{"compound": "MgCdS₂ (magnesium cadmium sulfide)", "space_group": "#122", "method": "r2SCAN", "lowest optical phonon frequency at Γ (imaginary shown as negative) [cm⁻¹]": 67.62, "average lattice thermal conductivity at room temperature [W/m-K]": 8.380, "lattice thermal conductivity perpendicular to the c axis at room temperature [W/m-K]": 8.056, "κph ∥ c at room temperature [W/m-K]": 9.029, "average κL at room temperature (isotopically pure) [W/m-K]": 8.576}
{"compound": "CoAg₃C₆As₆", "space_group": "#162", "method": "PBEsol", "lowest optical phonon frequency at Γ (imaginary shown as negative) [cm⁻¹]": -61.65}
{"compound": "Ba₂LuAsO₆", "space_group": "#225", "method": "PBEsol", "lowest optical phonon frequency at Γ (imaginary shown as negative) [cm⁻¹]": 122.2, "average high-frequency dielectric constant": 4.621, "orientationally averaged refractive index in the long-wavelength limit": 2.150, "birefringence Δn (ne − no)": 0.000}
{"compound": "dhcp palladium", "space_group": "#194", "method": "PET-MAD-S 1.6 (machine-learned potential)", "lowest optical phonon frequency at Γ (imaginary shown as negative) [cm⁻¹]": 49.64}
{"compound": "ScGe₂NbO₈", "space_group": "#119", "method": "r2SCAN", "lowest optical phonon frequency at Γ (imaginary shown as negative) [cm⁻¹]": 105.4, "average lattice thermal conductivity at room temperature [W/m-K]": 8.985, "lattice thermal conductivity perpendicular to the c axis at room temperature [W/m-K]": 8.673, "κph ∥ c at room temperature [W/m-K]": 9.609, "average κL at room temperature (isotopically pure) [W/m-K]": 9.048}
{"compound": "KBiSe₂ (potassium bismuth selenide)", "space_group": "#160", "system": "at 3 GPa", "method": "PBEsol", "lowest optical phonon frequency at Γ (imaginary shown as negative) [cm⁻¹]": 78.67, "average high-frequency dielectric constant": 9.385, "orientationally averaged refractive index in the long-wavelength limit": 3.064}
{"compound": "Sc₆AlN₇ (scandium aluminum nitride)", "space_group": "#71", "system": "biaxially strained by +0.8% in the (001) plane", "method": "r2SCAN", "lowest optical phonon frequency at Γ (imaginary shown as negative) [cm⁻¹]": -142.2}
{"compound": "NaCa₄B₃N₆", "space_group": "#229", "method": "SG4", "lowest optical phonon frequency at Γ (imaginary shown as negative) [cm⁻¹]": 112.6, "average high-frequency dielectric constant": 4.385, "orientationally averaged refractive index in the long-wavelength limit": 2.094, "birefringence Δn (ne − no)": 0.000}